Simulation summary

PBEsol run on BaSr3Pt8Ge2Sb6 in Fmm2 (remark: doubtful: the cell and its end members may not have kept one structure) finished: alloy formation enthalpy from the P-4m2 parent compounds Ba2Pt4GeSb3 and Sr2Pt4GeSb3 = -0.034 meV/atom
PBEsol run on Ba3SrPt8Ge2Sb6 in Fmm2 (remark: doubtful: the cell and its end members may not have kept one structure) finished: alloy formation enthalpy from the P-4m2 parent compounds Ba2Pt4GeSb3 and Sr2Pt4GeSb3 = -0.343 meV/atom